Q: What does PET-OMat-S (machine-learned potential) give for WZn2MgN4 (I-42m, tetragonal)?
A: The cell volume per atom is 12.8 Å³/atom.

Q: What does GAM give for SnAuCu3Sc (R3m, rhombohedral) (remark: doubtful: it relaxed to a cell whose proportions differ from the given one's by over 8%)?
A: The cell volume per atom is 16.9 Å³/atom.

Task: estimate the GGA-PBEsol result for ordered Cu2Te0.5Se2.5 (I4/m, tetragonal).
Answer: cell volume per atom 18.0 Å³/atom

Task: estimate the GGA-PBEsol result for BiZnLiF6 (P3, trigonal).
Answer: cell volume per atom 11.5 Å³/atom

Q: What does PET-OMat-S+D3(BJ) (machine-learned potential) give for Cu2TeI6 (R-3, rhombohedral)?
A: The cell volume per atom is 33.8 Å³/atom.

Q: What does rVV10 give for BeS (P4_2/mnm, tetragonal)?
A: The cell volume per atom is 15.3 Å³/atom.

Q: What does HSE give for Ga3NPSb (P3m1, trigonal) (4 GPa)?
A: The cell volume per atom is 18.9 Å³/atom.

Q: What does GGA-PBEsol give for PbTl2HgCl4 (C2/m, monoclinic) (-2% equibiaxial strain in (100))?
A: The cell volume per atom is 29.3 Å³/atom.

Task: estimate the EAM (force field) result for Pt2W (Immm, orthorhombic) (12 GPa).
Answer: cell volume per atom 15.2 Å³/atom

Task: estimate the PET-MAD-S 1.6+D3(BJ) (machine-learned potential) result for InGaN2 (I-42d).
Answer: cell volume per atom 13.2 Å³/atom

Task: estimate the HSE result for Pd2PtTi (P4/mmm, tetragonal).
Answer: cell volume per atom 14.7 Å³/atom

Q: What does r2SCAN+SOC give for Zn2Au2La (I4/mmm, tetragonal) (uniaxial strain ε = +1.5% along [001])?
A: The cell volume per atom is 20.7 Å³/atom.

Q: What does r²SCAN give for HgCd2Te3 (P3m1, trigonal)?
A: The cell volume per atom is 35.3 Å³/atom.

Task: estimate the r2SCAN+SOC result for WHf4 (I4/m, tetragonal).
Answer: cell volume per atom 20.9 Å³/atom

Task: estimate the HISS result for Co2Ge2Si (P-3m1, trigonal).
Answer: cell volume per atom 12.3 Å³/atom

Task: estimate the r²SCAN result for HfMnBr6 (R-3, rhombohedral).
Answer: cell volume per atom 28.9 Å³/atom